{"formula": "wurtzite GaN", "case": "Ge_{i} migration, path: the lowest for long-range travel within one plane, charge +2", "xc": "r2SCAN", "remark": "a rival form or path lies close; not checked against measurements", "migration volume (positive if pressure raises the barrier) [Å³]": 0.5, "slope of the migration barrier with tensile biaxial strain in the (001) plane [meV/%]": -222, "slope of the migration barrier with tensile strain under uniaxial stress along [100] (minimum over orientations) [meV/%]": -150, "slope of the migration barrier with tensile strain under uniaxial stress along [100] (maximum over orientations) [meV/%]": -25}